First-principles data

With MACE-MPA-0 (machine-learned potential), we obtain for GaAl$_{2}$P$_{3}$ (space group Cm) an E$_{f}$ of -0.6 eV atom⁻¹.
With DFT-LDA, we obtain for cubic PZO an E$_{f}$ of -2.8 eV atom⁻¹.
Calculations on LuYAl2O6 (space group #121) with GGA-PBEsol yield an E$_{f}$ of -3.3 eV atom⁻¹.
Calculations on ordered InP$_{0.5}$Sb$_{0.5}$ (space group R$\bar{3}$m) with rSCAN (remark: doubtful: it includes the strain energy of another functional's geometry) yield an E$_{f}$ of 0.0 eV atom⁻¹.
Calculations on Cu$_{3}$Se$_{2}$ (space group P4mm) with WC yield an E$_{f}$ of 0.0 eV atom⁻¹. In experiments on Cu3Se2 (P-421m), the formation enthalpy is -96.8 kJ/mol (298 K).
With RPBE, we obtain for ordered TaW$_{1.5}$Mo$_{0.5}$ (space group Cmm2) (remark: doubtful: it includes the strain energy of another functional's geometry) an E$_{f}$ of 0.0 eV atom⁻¹.
With GGA-PBE, we obtain for VCo$_{3}$Si$_{8}$ (space group Cmmm) an E$_{f}$ of -0.3 eV atom⁻¹.
With PBE+D3(BJ), we obtain for VWS2Se2 (space group P-6m2) an E$_{f}$ of -0.8 eV atom⁻¹.
Calculations on GeC (space group Cm) with GGA-PBEsol yield an E$_{f}$ of 0.7 eV atom⁻¹.
Calculations on HfZrS$_{3}$O (space group Amm2) with DFT-LDA (remark: doubtful: it includes the strain energy of another functional's geometry) yield an E$_{f}$ of -2.1 eV atom⁻¹.
With PBE+D3(BJ), we obtain for ordered HTa$_{0.5}$Nb$_{0.5}$O$_{3}$ (space group R3) an E$_{f}$ of -1.8 eV atom⁻¹.
With r²SCAN, we obtain for CdHg5Se6 (space group P1) an E$_{f}$ of -0.3 eV atom⁻¹.
Calculations on Pb3Zr2S7 (space group I4/mmm) with GGA-PBEsol yield an E$_{f}$ of -0.9 eV atom⁻¹.
Calculations on TiMnO$_{4}$ (space group Pmn2$_{1}$) with GGA-PBE (remark: not the ground state; doubtful: it includes the strain energy of another functional's geometry) yield an E$_{f}$ of -2.3 eV atom⁻¹.
With PET-OMat-S (machine-learned potential), we obtain for TiIrSi$_{4}$ (space group R$\bar{3}$m) an E$_{f}$ of -0.4 eV atom⁻¹.
With r2SCAN+D3(BJ), we obtain for BaSrGa4Te8 (space group C2) (remark: doubtful: it includes the strain energy of another functional's geometry) an E$_{f}$ of -0.9 eV atom⁻¹.